Simulation summary

formula  space group  case  functional  result
WRu$_{2}$Zn  #225  P = 10 GPa  r2SCAN  cell length a 6.011 Å; calculated density 13.80 g/cm3; average nearest-neighbor distance 2.603 Å; minimum first-shell distance around W 2.603 Å; longest center-to-vertex distance in the W coordination polyhedron 2.603 Å; volumetric strain -3.255 %
AuGeAs$_{2}$  #12  -  HSE06  aggregate shear-wave velocity V$_{S}$ 2.099 km s⁻¹; Debye temperature Θ$_{D}$ from the average sound velocity 255.7 K
ordered In$_{0.25}$Ga$_{1.25}$Al$_{0.5}$O$_{3}$  #1  -  HSE06  calculated energy gap 4.45 eV
MgZn$_{2}$O$_{3}$  #156  P = 10 GPa  PBEsol  V/N 11.1 Å³/atom